| crystal | case | theory | remark | interlayer slip barrier [meV per unit cell] | area-normalised energy barrier to interlayer sliding [meV Å⁻²] |
|---|---|---|---|---|---|
| a bilayer of α-In2Se3-type In2S3 (fourfold side down) on α-In2Se3-type In2S3 (fourfold side up) sliding from AcBbA BcCaB to AcBbA CaAbC stacking | at +4% biaxial strain, sites lettered from the bottom, anions in capitals | optB86b-vdW | not checked against measurements; this method probably binds layers somewhat too strongly; a change to the β form may be easier than sliding | 28.73 | 2.035 |